Within HSE06, NaGaThCl$_6$ (P4$_2$nm, #102) is found to have a theoretical E$_{gap}$ of 4.65 eV.
Sc$_3$Rh$_2$In$_4$ (P$\bar{6}$, #174) was studied in r²SCAN, where its theoretical E$_{gap}$ equals 0.00 eV.
Within HSE06, K$_2$NaCa$_2$TiSi$_7$O$_{19}$(OH) (P$\bar{1}$, #2) is found to have a theoretical E$_{gap}$ of 5.36 eV.
Within HSE06, NaLi$_2$CeSb$_2$ (P$\bar{3}$m1, #164) is found to have a theoretical E$_{gap}$ of 0.65 eV.
C$_{11}$H$_{10}$Br$_2$N$_4$ (C2/c, #15) was studied in r2SCAN+rVV10, where its theoretical E$_{gap}$ equals 2.99 eV.
Within HSE06, RhIr3 (Pm-3m) is found to have a theoretical E$_{gap}$ of 0.00 eV.
Within HSE06, C$_5$H$_5$Br$_3$GaN (P2$_1$/c, #14) is found to have a theoretical E$_{gap}$ of 4.83 eV.
Ca$_3$In$_2$Si$_4$ (C2/m, #12) was studied in HSE06, where its theoretical E$_{gap}$ equals 0.00 eV.
PdRh$_2$S$_4$ (Fd$\bar{3}$m, #227) was studied in HSE06, where its theoretical E$_{gap}$ equals 0.00 eV.
RaMnCl5 (Cc) was studied in HSE06, where its theoretical E$_{gap}$ equals 2.46 eV.
Within r2SCAN+U, Rb$_2$CuPu$_3$O$_{12}$ (P$\bar{1}$, #2) is found to have a theoretical E$_{gap}$ of 1.09 eV.
Within r²SCAN, AgHf$_4$N$_3$ (R$\bar{3}$m, #166) is found to have a theoretical E$_{gap}$ of 0.00 eV.